Computed values

transition-state theory with Eckart tunneling on ωB97M-V//ωB97X-D3(BJ) gives the gas-phase reaction HfCp2Cl2 + Si(OH)(NH2)3 → Hf(OSi(NH2)3)Cp2Cl + HCl (second reactant: a molecular model of a silanol on nitride; surface modeled: silicon nitride) (remark: not checked against measurements; overstated, as the saddle lies below the reactants) a decadic logarithm of the fraction of reactive collisions in the infinite-pressure limit at 100 °C of -6.0, a decadic logarithm of the fraction of reactive collisions in the infinite-pressure limit at 200 °C of -6.3, a decadic logarithm of the fraction of reactive collisions in the infinite-pressure limit at 300 °C of -6.5 and a decadic logarithm of the fraction of reactive collisions in the infinite-pressure limit at 400 °C of -6.6.
transition-state theory on rev-vdW-DF2//r2SCAN+rVV10 gives the reaction MoO2Cl2 → MoOCl2* + O* at a full inhibitor layer of methanesulfonic acid (bound by MeSO3H → CH3SO3* + ½ H2; 5.9 per nm²) on clean Mo(110) surface (1.54 nm² supercell, gas pressure 10 Pa) (remark: not checked against measurements; an inhibitor lifts off the surface, over an unknown barrier; from a constrained structure, not a true saddle; includes a rearrangement of the surface; the inhibitors move aside, over an unknown barrier; the top may be a constrained point on the way into the layer; with estimated vibrations) an Ea(from adsorbed state, 400 °C) in the Arrhenius rate law of 1.48 eV, a log10[k(400 °C)/s⁻¹] for the adsorbed precursor state reacting of 2.5, a log10 kr (reverse reaction, kr in s⁻¹) at 400 °C of 4.3 and a log10 of the site-normalised forward rate (s⁻¹) at 400 °C, reverse step neglected of -6.6.
rev-vdW-DF2 predicts that the reaction Ru(PhEt)(chd)* → Ru(PhEt)* + chd* on Ru(0001) precovered with 7.5 NH per nm² (1.59 nm² cell, PhEt: ethylbenzene, chd: 1,3-cyclohexadiene) (remark: this method missed its lab check on clean surfaces' barriers; DFT didn't follow the whole path) has an activation barrier relative to the adsorbed reactant of 2.16 eV and a transition-state energy relative to the gas-phase reactant of 1.18 eV.
B2GP-PLYP-D3(BJ)//ωB97X-D3(BJ) gives the gas-phase ion-pair formation e⁻ + SiBrI2 → SiBrI⁺ + I⁻ + e⁻ (remark: not checked against measurements) a thermochemical threshold Eth(0 K) of 7.50 eV.
ωB97M-V//ωB97X-D3(BJ) predicts that gaseous CoCl(CO)3 (name: tricarbonylchlorocobalt) has a Co(3d) character of the attached electron's orbital at the anion's equilibrium geometry of 67 %, a C(2p) character of the attached electron's orbital at the anion's equilibrium geometry of 13 %, an O(2p) character of the attached electron's orbital at the anion's equilibrium geometry of 6 %, a Cl(3p) character of the attached electron's orbital at the anion's equilibrium geometry of 6 %, a C(2s) character of the attached electron's orbital at the anion's equilibrium geometry of 4 % and a √⟨r²⟩ of the excess-electron orbital at the anion's equilibrium structure of 1.5 Å.
RPBE on rescaled r2SCAN geometries predicts that a free-standing (100) slab, 1.26 nm thick, of NiSi2 (nickel disilicide) (No. 225) (9 atomic layers thick, Si-terminated top and bottom, current in the [011] direction at 300 K) (remark: not checked against measurements) has a G_ball/W of 12.7 G₀/nm, a conductance per unit cross-section in the ballistic limit of 0.769 ×10¹⁵ S/m², a ratio of ballistic conductance per cross-sectional area to that of the bulk of 1.29 and a σ/σ_bulk (same constant τ) of 1.33.
ωB97X-D3(BJ) gives gaseous SiH2(SiMe3)⁻ (singlet, anion of: dihydrido(trimethylsilyl)silicon) a zero-point vibrational energy of 3.408 eV.
r2SCAN predicts that a Ga atom (bonded to 4 O; 3.21 Å from the defect) at interstitial H (charge -1; as a hydroxyl; nearest metals Ga at 2.5 Å, In at 2.5 Å, Ga at 2.6 Å, Ga at 3.0 Å and Ga at 3.0 Å) in amorphous In-Ga-Zn oxide (In:Ga:Zn = 2:3:1) (remark: such values missed their lab check; a learned potential made the glass; it may ionize in a larger cell; metals trap two of the electrons, and in HSE06 such forms are almost never as stable as charge +1) has a quadrupole interaction constant C_Q of the ⁷¹Ga nucleus of 10.1 MHz and an asymmetry parameter η of the electric field gradient tensor of 0.66.
r2SCAN gives GaN:Mg (P6₃mc) with [Mg] = 6.1×10²⁰ cm⁻³ (1.39% of Ga sites) (neutral dopants on a regular lattice, r2SCAN cell of the dopant-free crystal, SOC off) (remark: not checked against measurements) a number of free holes contributed by each dopant atom of 1.
r2SCAN+rVV10 predicts that the reaction [C5H7O2]* + TiCl4 → Cl* + [C5H7O2]TiCl3 at a full inhibitor layer of acetylacetone (enol) (bound by Hacac + NH2* → C5H7O2* + NH3; 3.4 per nm²) on amorphous Si3N4 surface with 4.3 NH2 nm⁻² and 4.3 NH nm⁻² (lateral cell area: 1.16 nm²) (remark: not checked against measurements; a higher saddle may lie on the way; its edge-sharing tetrahedra may be unusually reactive; one patch of a glass that a learned potential made; the slab has a lower form) has a transition-state energy relative to the separated reactants of 2.43 eV and an activation energy from the adsorbed state of 3.51 eV.
HSE06 on r2SCAN geometries gives a Zn atom (bonded to 4 O at 1.90 to 2.04 Å) in amorphous Ga-Zn oxide (Ga:Zn = 1:5) (defect-free, quenched sample 2) (remark: such values missed their lab check; a learned potential made the glass) a ⁶⁷Zn quadrupole coupling constant (C_Q) of -14.3 MHz.
PBE0-D3(BJ)//ωB97X-D3(BJ) predicts that the gas-phase dissociative electron attachment e⁻ + MgCp → Mg + Cp⁻ (remark: not checked against measurements) has a thermochemical threshold Eth(0 K) of 0.27 eV.
PBEsol gives V3B2 (No. 127) (remark: not checked against measurements) an areal ballistic conductance for transport normal to the (001) plane of 0.723 ×10¹⁵ S/m², an areal ballistic conductance for transport normal to the (100) plane of 0.524 ×10¹⁵ S/m², an areal ballistic conductance for transport normal to the (110) plane of 0.509 ×10¹⁵ S/m², an areal ballistic conductance for transport normal to the (101) plane of 0.662 ×10¹⁵ S/m², an areal ballistic conductance for transport normal to the (111) plane of 0.625 ×10¹⁵ S/m² and a mean ballistic G/A, averaged over all planes of 0.573 ×10¹⁵ S/m².
HSE06-D3(BJ)//r2SCAN+rVV10 gives the reaction [C2H3O2]* + MoCp2H2 → H* + [C2H3O2]MoH(C5H5)2* (MoCp2H2 = bis(cyclopentadienyl)dihydridomolybdenum) at a full inhibitor layer of acetic acid (bound by AcOH + OH* → C2H3O2* + H2O; 5.4 per nm²), less one molecule per cell, on amorphous Al2O3 with 7.2×10¹⁴ OH/cm² (lateral cell area: 1.11 nm²) (remark: not checked against measurements; from a constrained structure, not a true saddle; one patch of a glass that a learned potential made; the reference layer relaxed to a lower form; the slab has a lower form) a transition-state energy relative to the separated reactants of 1.30 eV and an activation energy from the adsorbed state of 2.15 eV.
LAK on r2SCAN geometries gives an O atom (bonded to 3 In and 1 Ga at 1.84 to 2.33 Å) in amorphous In-Ga-Zn-O (In:Ga:Zn = 10:1:1) (defect-free, melt-quenched sample 1) (remark: such values missed their lab check; a learned potential made the glass) a ¹⁷O NMR quadrupolar coupling parameter C_Q of 2.23 MHz.
r2SCAN + transition-state theory predicts that interstitial H in amorphous In-Ga-Zn oxide (In:Ga:Zn = 3:1:2) (168-atom sample no. 7) (remark: a learned potential made the glass; the activation energy is too high, to judge by measurements) has a log10 D (cm²/s) at 100 °C, q = +1 of -18.4, a log10 D (cm²/s) at 200 °C, q = +1 of -14.6, a log10 D (cm²/s) at 300 °C, q = +1 of -12.1 and a log10 D (cm²/s) at 400 °C, q = +1 of -10.4.